DFT results

A neutral O interstitial in Ge2 Mg1 O7 Zr1 (C2, #5) (33-atom cell) was studied in DFT-HSE06, where its calculated widest gap near the Fermi level equals 3.028 eV, its calculated gap between filled and empty levels equals 3.028 eV, its net spin moment of the cell equals 2 μB and its largest spin moment on one atom equals 1.424 μB. the B2 Ba1 Ir2 (101) surface (I4/mmm, #139) (11.1 Å film) was studied in DFT-r2SCAN, where its surface energy equals 1.49 J/m2. the Au1 Ga1 S2 (010) surface (Cc, #9) (8.4 Å film) was studied in rev-vdW-DF2 (remark: doubtful: it includes the strain energy of another functional's geometry), where its surface energy equals 0.43 J/m2. Within DFT-PBEsol, Ba1 Ge1 Si1 (P2/c, #13) is found to have an energy of formation of -0.48 eV/atom. An I atom occupying a Te lattice site (next to 1 Cd and 3 Hg) in Cd3 Hg1 S2 Te2 (R3m, #160) (1 in 8) was studied in r2SCAN+D3(BJ) (remark: doubtful: it includes the strain energy of another functional's geometry), where its substitution energy equals 0.14 eV. The (010) surface of Y2CuAl3 (Cm) (6.6 Å film) was studied in DFT-r2SCAN, where its mean distance to the nearest neighbour equals 2.700 Å, its distance between the film's outermost nuclei equals 4.731 Å and its shortest distance between two atoms equals 2.443 Å. Within MEAM (force field), Mn3 Ni1 (P6_3/mmc, #194) is found to have a volume of 12.1 Å³/atom. Within DFT-PBEsol, the Cr1 Ru3 (0001) surface (P6_3/mmc, #194) (6.3 Å film) is found to have a mean distance to the nearest neighbour of 2.513 Å, a distance between the film's outermost nuclei of 4.058 Å and a shortest distance between two atoms of 2.483 Å. the Sb1 Sc2 Se1 (11-20) surface (R-3m, #166) (9.9 Å film) was studied in DFT-r2SCAN (remark: doubtful: it includes the strain energy of another functional's geometry), where its surface energy equals 0.92 J/m2. Within DFT-PBEsol, a neutral Ru antisite on the In site in In1 Ru2 Sn1 (P4/mmm, #123) (32-atom cell, from the pure elements) is found to have a defect formation energy of 1.83 eV. Within DFT-r2SCAN, Ag7AuSn (Imm2) is found to have a volume of 18.0 Å³/atom. A neutral La vacancy in B1 Co2 La1 P1 (I4mm, #107) (25-atom cell, from the pure elements) was studied in OFR2 (remark: doubtful: it includes the strain energy of another functional's geometry), where its defect formation energy equals 3.54 eV. Ge2 Mo1 Si6 W3 (C2/m, #12) was studied in OFR2, where its density of states within about 0.4 eV of the Fermi level equals 0.143 states/eV per atom. Within GAM, a sheet of S2 Sb4 Se1 Te3 (Cm, #8) (2 layers) (remark: doubtful) is found to have an ionization energy of 5.81 eV. Within DFT-PBEsol, a neutral Mo antisite on the vanadium site in C2 Ga2 Mo3 V1 (P3m1, #156) (32-atom cell) is found to have a density of states within about 0.4 eV of the Fermi level of 0.591 states/eV per atom. the Ge3 Se1 Sn2 Te4 (11-20) surface (R3m, #160) (4.3 Å film) was studied in DFT-PBEsol, where its electron affinity equals 3.98 eV. Within DFT-PBEsol, Pb2ZrSnO6 (R3) is found to have a volume of 13.9 Å³/atom. Within DFT-PBEsol, a (010) film of Cu1 Rh3 Zn2 (about 13 Å thick ({110} on the underlying cubic axes), with Ni for the outermost Cu) is found to have a mean distance to the nearest neighbour of 2.527 Å, a height between the outermost atoms of 10.90 Å and a distance from a replaced site to the nearest atom of the rest of the film of 2.462 Å. Within HSEsol, the Ni3 Pd1 Sc4 (10-10) surface (R-3m, #166) (3.9 Å film) is found to have a calculated band gap of 0.00 eV. Within DFT-PBEsol, Mo1 Rh2 Zr3 (P-3m1, #164) is found to have a density of states within about 0.4 eV of the Fermi level of 0.585 states/eV per atom. A P atom occupying an O lattice site (site 1 of 2) in hexagonal BTO (P6_3/mmc, #194) (1 in 18) was studied in r2SCAN+D3(BJ)-ATM (remark: doubtful: the moment doesn't fit the electron count, so bands are partly filled on this k-mesh), where its calculated gap between filled and empty levels equals 0.000 eV. Within DFT-PBEsol, an As atom occupying a Se lattice site (site 2 of 4) in Cd1 S2 Se4 Zn5 (P1, #1) (1 in 8) is found to have a substitution energy of 1.90 eV. Within DFT-HSE06, the Ni5 Pd1 (11-20) surface (P-3m1, #164) (7.6 Å film) is found to have a calculated band gap of 0.00 eV. Within MS1, a neutral Rh vacancy (site 1 of 4) in Pt3 Rh8 (C2/m, #12) (33-atom cell, Rh-rich) (remark: doubtful: it includes the strain energy of another functional's geometry) is found to have a defect formation energy of 1.54 eV. Sn substituting for Ga (site 4 of 7) in Ga7P3As4 (Imm2) (1 in 14) was studied in DFT-r2SCAN, where its substitution energy equals 1.95 eV. Within MGGAC, Mg4 Sc1 Se5 (I4/mmm, #139) is found to have a density of states within about 0.2 eV of the Fermi level of 0.228 states/eV per atom. Within BEEF-vdW, a neutral Cu antisite on the Ag site (site 2 of 2) in Ag3 Au12 Cu1 (P4/mmm, #123) (32-atom cell, from the pure elements) (remark: doubtful: it includes the strain energy of another functional's geometry) is found to have a defect formation energy of -0.07 eV. Within DFT-PBEsol, SrCaZnAs2 (Cmc21) is found to have a lowest optical phonon at the zone centre (negative if imaginary) of 77.46 cm⁻¹. infinite-layer SrCuO2 (P4/mmm, #123) was studied in DFT-r2SCAN, where its density of states within about 0.4 eV of the Fermi level equals 0.180 states/eV per atom. Within r2SCAN+rVV10, a Br atom occupying a Se lattice site (next to 6 Pb) in Pb1 Se2 Sn1 (R-3m, #166) (1 in 16) is found to have a substitution energy of 0.04 eV. Within DFT-r2SCAN, the F8 Fe2 Hf1 (110) surface (I-42m, #121) (7.0 Å film) is found to have an electron affinity of 4.78 eV. Within DFT-HSE06, C7 Ge1 Si1 Sn1 (Cm, #8) is found to have a calculated band gap of 0.94 eV.